crystal & case & functional & remark & change in apparent activation energy relative to the clean surface, both measured from the gas phase [eV] \\
\hline
the reaction NiCp(NO)* → Ni(Cp)* + NO* on Al/Ni-terminated NiAl(110) precovered with 3.0 (Cp) per nm² & 1.64 nm² cell & r²SCAN+rVV10//rev-vdW-DF2 & the same calculation in rev-vdW-DF2 missed its lab check on clean surfaces' barriers; the clean surface's cell may differ in width & 0.81 \\
reaction Rh(hfac)(CO)2* → Rh(CO)2* + hfac* on Rh(211) precovered with 5.6 O per nm² & 1.78 nm² cell, hfac: hexafluoroacetylacetonate & r²SCAN+rVV10//rev-vdW-DF2 & the same calculation in rev-vdW-DF2 missed its lab check on clean surfaces' barriers; the slab's lower magnetic state isn't used; it binds differently on the clean surface; DFT didn't follow the whole path; the clean surface's value is doubtful & 2.15 \\
decomposition of TaCl* to Ta* and Cl* on the (110) surface of Al3Ta, Al-terminated and precovered with 17.2 Al per nm² & slab area 1.4 × 10⁻¹⁴ cm² per cell & r²SCAN+rVV10//rev-vdW-DF2 & the same calculation in rev-vdW-DF2 missed its lab check on clean surfaces' barriers; a lower path, on which other bonds change too, may exist; the top lies below the separated reactants or products & 0.02 \\
the reaction Mo(C6H6)(CO)3* → Mo(CO)3* + C6H6* on Mo(110) precovered with 11.4 H per nm² & 1.75 nm² cell & r²SCAN+rVV10//rev-vdW-DF2 & the same calculation in rev-vdW-DF2 missed its lab check on clean surfaces' barriers; the surface itself rearranges; only an estimate, as no saddle converged; the clean surface's value is doubtful & 4.22 \\
the reaction Ru(Me-amd)2(CO)2* → Ru(Me-amd)(CO)2* + Me-amd* on Ru(0001) precovered with 3.8 NH per nm² & 1.59 nm² cell, Me-amd: N,N'-dimethylacetamidinate & optB88-vdW//rev-vdW-DF2 & the same calculation in rev-vdW-DF2 missed its lab check on clean surfaces' barriers; the barrier may be far too high, as the path may not begin at the reactant's lowest pose; the clean surface was searched harder than the layer; DFT didn't follow the whole path & 1.20 \\
reaction Si2H6* → 2 SiH3* on Si-terminated tetragonal MoSi2(112) precovered with 3.6 (Cp) per nm² & slab area 1.65 × 10⁻¹⁴ cm² per cell & optB88-vdW//rev-vdW-DF2 & the same calculation in rev-vdW-DF2 missed its lab check on clean surfaces' barriers; the barrier may be too high, as the path starts above the reactants' lowest state; the layer rearranges into a higher form than its reference, and a lower one may exist; the search may have missed a lower arrangement of the layer; the clean surface's cell may differ in width & 1.02 \\
reaction TiCpCl3* → Ti(cyclo[CCHCHCHCH])Cl3* + H* on Al-terminated Al3Ti(110) precovered with 7.1 CH3 per nm² & slab area 1.4 × 10⁻¹⁴ cm² per cell & r²SCAN+rVV10//rev-vdW-DF2 & the same calculation in rev-vdW-DF2 missed its lab check on clean surfaces' barriers; the layer has a lower arrangement that the search missed; the search may have missed a lower arrangement of the layer; the layer is metastable; it binds differently on the clean surface & 1.72 \\
reaction Co(EtCp)2* → Co(EtCp)* + (EtCp)* on Si-terminated CoSi2(111) precovered with 5.4 Cl per nm² & slab area 1.49 × 10⁻¹⁴ cm² per cell & r²SCAN+rVV10//rev-vdW-DF2 & the same calculation in rev-vdW-DF2 missed its lab check on clean surfaces' barriers; the saddle has no imaginary mode on a rigid slab; DFT didn't follow the whole path; the saddle is mainly another motion than the bond's breaking; the clean surface's value is doubtful & -0.28 \\
IrF6* dissociation to IrF5* + F* on H/Ir(211) with 5.5 H atoms/nm² & slab area 1.09 × 10⁻¹⁴ cm² per cell & RPBE//rev-vdW-DF2 & it binds differently on the clean surface & 1.27 \\
surface reaction SiH3CH3* → SiH2CH3* + H* on nickel-terminated δ-Ni2Si(100) (axes b < a < c) precovered with 13.4 silicon atoms/nm² & slab area 1.05 × 10⁻¹⁴ cm² per cell & rev-vdW-DF2 & this method missed its lab check on clean surfaces' barriers; the surface itself rearranges; it binds differently on the clean surface & 1.81 \\
reaction Ni(CO)* → Ni* + CO* on Si-terminated NiSi2(111) precovered with 10.4 Si per nm² & slab area 1.15 × 10⁻¹⁴ cm² per cell & r²SCAN+rVV10//rev-vdW-DF2 & the same calculation in rev-vdW-DF2 missed its lab check on clean surfaces' barriers; the surface itself rearranges; it binds differently on the clean surface; the clean surface's value is doubtful & 0.46 \\
the reaction Nb(CH3)* → Nb* + CH3* on Si-terminated NbSi2(10-12) precovered with 9.8 Si per nm² & 1.53 nm² cell & r²SCAN+rVV10//rev-vdW-DF2 & the same calculation in rev-vdW-DF2 missed its lab check on clean surfaces' barriers; the surface itself rearranges; the clean surface's value is doubtful & -0.83 \\